Simulation summary

Task: estimate the r2SCAN result for In-substituted wurtzite AlN (4.17% cation-site substitution) (fully relaxed, one Al46In2N48 SQS, uniform switching through the layered hexagonal (P6_3/mmc) structure) (remark: not checked against measurements).
Answer: energy barrier for polarization reversal 258.4 meV per formula unit, reaction energy of polarization switching, E_final − E_initial, without dopant rearrangement 0.0 meV per formula unit and Ps = ΔP/2 along the c axis 133.6 μC/cm²

Task: estimate the ωB97M-V//ωB97X-D3(BJ) result for gaseous BrF4 (name: bromine tetrafluoride).
Answer: weight of F-centered 2p orbitals in the vertical-ionization hole orbital 57 %, weight of Br-centered 4p orbitals in the vertical-ionization hole orbital 34 %, weight of Br-centered 4s orbitals in the vertical-ionization hole orbital 7 % and root-mean-square (RMS) radius of the orbital from which the electron is removed in vertical ionization 1.6 Å

Task: estimate the ωB97M-V/SMD//B3LYP-D4 result for Si-N bond scission by aqueous NH3 in Si(OH)3-N(SiH3)2 (a model cluster for Si3N4) (1 M etchant, 3 more waters treated explicitly, associative channel) (remark: this method missed its lab check; the change with temperature is unreliable; ωB97M-V's Si-N barriers are far below those from measured etch rates).
Answer: activation free energy at 80 °C (largest rise from the reactants or any earlier minimum) 123.4 kJ mol⁻¹ and log10 of the Eyring rate constant per bond (s⁻¹) at 80 °C and 1 M etchant -5.4

Task: estimate the r2SCAN+rVV10 result for the etch step (*O)2SiF2 + HCl(g) → (*O)SiClF2 + *OH (HCl breaking the Si-O back bond; once the site has reacted with 1 HF) on α-cristobalite SiO2(101) with 4.9 single Si-OH groups per nm² (periodic surface cell, 1.63 nm² in area) (remark: this method missed its lab check on barriers).
Answer: energy barrier from the adsorbed state 1.61 eV, energy of the transition state relative to the isolated reactants 1.11 eV and reverse reaction barrier 0.94 eV

Q: What does RPA@PBEsol//r2SCAN+rVV10 give for RuCp2 adsorbed on amorphous HfO2 with 6.7 F per nm² (adsorbed as the whole molecule, 0.84 per square nanometre) (remark: not checked against measurements; one small patch, and a learned potential made the glass; the surface is metastable, as it has a lower form)?
A: The energy of adsorption, negative when adsorption is favorable is -0.82 eV.

Task: estimate the PBE0-D3(BJ)/SMD//B3LYP-D4 with no outer waters result for the aqueous conversion of [Cu(C4H5O6)(H2O)5]⁺ (octahedral, doublet, ligand bound by 1 carboxyl O, protonated at alcohol O ×2 and carboxyl O) to [Cu(C4H5O6)(H2O)3]⁺ (octahedral, doublet, ligand bound by 2 alcohol OH and 1 carboxyl O, protonated at carboxyl O and coordinated alcohol O ×2) (balanced by liquid water; ligand, in any protonation state: L-tartrate) (remark: not checked against measurements).
Answer: ΔG⦵ at 25 °C 6.8 kJ mol⁻¹

Task: estimate the RPBE on r2SCAN geometries result for the γ-line for a rigid shift of 1/3[-12-10] on the (10-11) plane of yttrium [P63/mmc] (remark: not checked against measurements).
Answer: unstable stacking fault energy γ_usf with relaxation only normal to the slip plane 420 mJ/m²

Task: estimate the PBE0-D3(BJ)//ωB97X-D3(BJ) result for gas-phase negative ion formation via e⁻ + PbH2 → PbH⁻ + H (remark: not checked against measurements).
Answer: thermochemical threshold Eth(0 K) 1.19 eV

Q: What does RPBE + a Boltzmann size-effect model give for BiPd [P63/mmc] (Fuchs–Sondheimer p = 0, no grain-boundary scattering, averaged over orientations) (remark: not checked against measurements; its bulk resistivity comes from a calculation that missed its lab check)?
A: The square-wire resistivity at 295 K and 5 nm linewidth is 34.8 micro-ohm cm, the square-wire resistivity at 295 K and 10 nm linewidth is 23.9 micro-ohm cm, the square-wire resistivity at 295 K and 20 nm linewidth is 18.5 micro-ohm cm and the square-wire resistivity at 295 K and 50 nm linewidth is 15.4 micro-ohm cm.

Q: What does rev-vdW-DF2 give for BO* + * → B* + O* on Al/Sc-terminated Al3Sc(111), with * a surface site (remark: the saddle has no imaginary mode on a rigid slab; the surface itself rearranges)?
A: The breaking B-O bond distance at the TS is 1.77 Å, the net Bader charge of the adsorbate at the transition state is -3.17 e and the E_ZPE(TS) − E_ZPE(IS) is -0.06 eV.

Task: estimate the CCSD(T)//ωB97X-D3(BJ) result for the gas-phase dissociative electron attachment e⁻ + Si(O)MeCl → Si(O)Me⁻ + Cl (remark: not checked against measurements).
Answer: thermochemical threshold Eth(0 K) 2.60 eV

Task: estimate the RPBE//rev-vdW-DF2 result for the reaction Mo((CH3)3CN)2(N(CH3)2)N* + H* → Mo((CH3)3CN)2N* + HN(CH3)2* on Mo/N-terminated β-Mo2N(001) (remark: this method puts whole depositions too far uphill; the program warned about an electronic state).
Answer: energy of reaction with all species adsorbed separately -0.05 eV

Q: What does r2SCAN+rVV10 give for one Cu atom on free-standing monolayer 1T-PtSe2 with one Pt vacancy (where it lands from below)?
A: The Bader charge of Cu is 0.37 e, the Hirshfeld atomic spin moment, Cu is 0.07 Bohr magnetons, the total spin moment M_tot is 1 Bohr magnetons, the minimum Cu–Se separation is 2.36 Å and the minimum Cu–Pt separation is 2.47 Å.

Task: estimate the LDA on r2SCAN+rVV10 geometries result for a shorted FeCAP made of (111)-oriented Pca21 Hf0.5Zr0.5O2 and Ru(0001) electrodes (6 cation planes thick, ordered alloy, hcp Ru strained to fit the film, abrupt single-domain model, polarization counted from cubic fluorite, with Nb in place of all the outermost cations and 1/2 O added for each outermost cation at its top interface, polarized away from the top interface) (remark: not checked against measurements).
Answer: out-of-plane electric field Ez inside the film (negative if antiparallel to P) 3.4 MV/cm

Q: What does HSE06-D3(BJ)//r2SCAN+rVV10 give for the etch step *AlF + *N + HF(g) + H2O(g) → *AlF-F + *N-H + H2O(g) (HF splitting its H-F bond over AlF and N, with H2O as the proton's relay) on AlN(0001), with three F for every four top Al atoms (site with one N initially coordinated to four Al (1.91, 1.93, 1.94, 1.95 Å), 1.00 nm² surface cell) (remark: not checked against measurements; the polar slab has an unscreened field)?
A: The simultaneous adsorption energy of both reactant molecules (below zero when bound) is -3.76 eV.

Task: estimate the B2GP-PLYP-D3(BJ)//ωB97X-D3(BJ) result for the gas-phase dissociative ionization e⁻ + InH3(OH2) → InH3⁺ (as loosely held pieces) + H2O + 2 e⁻ (remark: not checked against measurements).
Answer: thermochemical threshold Eth(0 K) 9.90 eV